Simulation summary

- MoS2Se2Ta (P3m1), 4 + 4 superlattice: PBE+D3(BJ) ρ 7.181 g cm⁻³, mean nearest-neighbor separation 2.498 angstrom, a-axis lattice constant 3.286 angstrom, c-axis length 24.67 angstrom, S–neighbour distance averaged over the 3 closest atoms 2.449 angstrom, Se–neighbour distance averaged over the 3 closest atoms 2.548 angstrom
- CoNiPd2Si4 (P4mm), 1 + 1 superlattice: DFT-PBEsol ρ 7.293 g cm⁻³, mean nearest-neighbor separation 2.363 angstrom, a-axis lattice constant 3.223 angstrom, c-axis length 9.709 angstrom, Ni–neighbour distance averaged over the 10 closest atoms 2.562 angstrom, Co–neighbour distance averaged over the 10 closest atoms 2.561 angstrom
- GaInP2 (Pca21), 2 + 2 superlattice: DFT-PBE ρ 4.362 g cm⁻³, mean nearest-neighbor separation 2.430 angstrom, a-axis lattice constant 6.980 angstrom, b 8.117 angstrom, c-axis length 6.625 angstrom, In–neighbour distance averaged over the 4 closest atoms 2.567 angstrom
- TaC (P-62m): DFT-r2SCAN ρ 13.17 g cm⁻³, mean nearest-neighbor separation 2.164 angstrom, a-axis lattice constant 5.300 angstrom, c-axis length 3.001 angstrom, C–neighbour distance averaged over the 5 closest atoms 2.190 angstrom; vs observed: TaC (Fm-3m): density 14.33 g/cm³